Simulation summary

[SCAN+rVV10] As4MoP4Ta3 (No. 8), neutral As vacancy (V_{As}) (site 2 of 4), 36-atom simulation cell, with respect to the elemental phases (remark: doubtful: it includes the strain energy of another functional's geometry): E_f = 1.66 eV
[r2SCANh] RbCuZnS2 (Cmme): calculated electronic band gap = 3.22 eV